Simulation summary

ordered Sr0.5Ca0.5O (P4/mmm, No. 123) / r2SCAN+D4 / highest Gamma-point phonon wavenumber of the calculated cell 389.2 1/cm / enthalpy of mixing ΔH_mix from the Fm-3m end members SrO and CaO 55.35 meV/atom
La2Co4ZnGe3 (P-4m2, No. 115) / DFT-r2SCAN (remark: without LO-TO splitting) / highest Γ-point phonon frequency 251 1/cm
CuAgAl2C2O2Cl8 (P1), -0.75% uniaxial strain along [010] / rVV10 / total energy per atom referenced to zero strain 0.125 meV/atom / uniaxial stress (+ tensile, − compressive) -0.228 GPa
Li2MgCl4 (Cmmm, No. 65) / BLYP / mean high-frequency relative permittivity 2.810 / long-wavelength refractive index n∞ averaged over polarisation directions 1.676
ZrNbSn (I4/mmm, No. 139), ε_biax = +1% in the (110) plane / DFT-r2SCAN / average volume per atom 22 Å^3/atom
TiV2SiC4 (P3m1, No. 156) / DFT-PBEsol / elastic tensor component C33 333.9 GPa / elastic tensor component C44 41.08 GPa / νH 0.353 / vL (polycrystal) 8.430 km s⁻¹ / transverse acoustic velocity vT in polycrystalline form 4.020 km s⁻¹ / θD from elastic constants 599.1 K
PtAu4 (I4/m), -0.75% biaxial strain in the (100) plane / DFT-r2SCAN / lowest Γ-point phonon frequency excluding acoustic modes (imaginary reported as negative) 75.03 1/cm
Zr2Cu2GaAl (P-6m2, No. 187) / SG4 / average volume per atom 16 Å^3/atom
Ba4ZnCdAs4 (Cm) / PET-OMat-S (machine-learned potential) (remark: doubtful: this method may have relaxed the cell to another structure than the given one) / bulk modulus K 30 GPa
palladium silicide (Pd2Si) (Immm, No. 71) / DFT-r2SCAN / calculated electronic band gap 0.0 eV [measured: Pd2Si (P-62m): band gap 0 eV (a metal, no gap)]
In3BP2As2 (Amm2, No. 38) / DFT-r2SCAN (remark: without LO-TO splitting) / highest Γ-point phonon frequency 542 1/cm
ordered Sn0.8Ge0.2S (R-3m, No. 166) / DFT-PBEsol / bulk modulus K 63 GPa
ScZrN2 (P4/mmm, No. 123) / DFT-HSE06 / calculated electronic band gap 0.0 eV
RbSr2Ca3 (P4/mmm, No. 123) / DFT-PBEsol / vL (polycrystal) 3.032 km s⁻¹ / transverse acoustic velocity vT in polycrystalline form 1.711 km s⁻¹ / θD from elastic constants 154.2 K
PdAl2 (P-62m, No. 189) / LAK / near-Fermi-level density of states (DOS, window half-width ≈ 0.2 eV) 0.319 states/eV per atom
RbKCaH4 (I4mm, No. 107) / SevenNet-l3i5 (machine-learned potential) / elastic tensor component C44 13.38 GPa / νH 0.213 / vL (polycrystal) 4.368 km s⁻¹ / transverse acoustic velocity vT in polycrystalline form 2.637 km s⁻¹ / θD from elastic constants 315.3 K
Ag2PbBr4 (C2/m), +1.5% biaxial strain in the (010) plane / RS-DDH / calculated smallest valence-to-conduction band gap at the same k-point 4.253 eV
AsCl2Br (P1, No. 1) / PET-OMat-S+D3(BJ) (machine-learned potential) / lowest Γ-point phonon frequency excluding acoustic modes (imaginary reported as negative) 47.64 1/cm
Sc6Al2CN (Fm-3m), -2.4% uniaxial strain along [111] / PET-OMAD-S (machine-learned potential) / total energy per atom referenced to zero strain 6.138 meV/atom / uniaxial stress (+ tensile, − compressive) -4.795 GPa
AlAgZn (P-6m2, No. 187), fixed MgAgZn cell / LAK / near-Fermi-level density of states (DOS, window half-width ≈ 0.2 eV) 0.306 states/eV per atom / ⟨vF⟩ 9.633 10⁵ m/s
ordered Ba0.25Sr0.75O (Cmmm, No. 65) / DFT-HSE06 / calculated electronic band gap 4.2 eV
Ti3Nb3W2Al4 (I4/mmm, No. 139) / MACE-MPA-0 (machine-learned potential) / shear modulus (VRH average) 59.44 GPa / VRH-averaged elastic modulus E 159.6 GPa / highest Gamma-point phonon wavenumber of the calculated cell 304.4 1/cm / enthalpy of mixing ΔH_mix from the P4/mmm end members Ti3WAl2 and Nb3WAl2 -14.39 meV/atom / νH 0.343 / vL (polycrystal) 5.753 km s⁻¹
LiAlC2O6 (R-3, No. 148) / r2SCAN-L / ΔEf -2.0 eV/atom
KLiS (P-6m2, No. 187) / DFT-PBEsol / average volume per atom 22 Å^3/atom